Calculated properties

At the DFT (PBEsol) level, BaIrNiAs$_{2}$ in I-4m2 shows a D(E) averaged from about 0.2 eV below to about 0.2 eV above E$_{F}$ of 0.902 states/eV per atom.
According to DFT (PBEsol), the (110) surface of W3MoCr2 in P4/mmm (6.5 Å film) has a D(E) averaged from about 0.2 eV below to about 0.2 eV above E$_{F}$ of 0.962 states/eV per atom.
At the r2SCAN meta-GGA level, a (100)-oriented surface of NiAg$_{2}$Al$_{4}$ in I4mm (5.7 Å thick) (remark: doubtful: the cells may differ in a second way, such as a distortion that only some of them made, so their differences needn't come from the stated change) shows a D(E) averaged from about 0.2 eV below to about 0.2 eV above E$_{F}$ of 0.336 states/eV per atom.
According to r2SCAN+SOC, a (100)-oriented surface of WRh$_{2}$Cu in I4/mmm (3.9 Å thick) has a D(E) averaged from about 0.2 eV below to about 0.2 eV above E$_{F}$ of 1.116 states/eV per atom.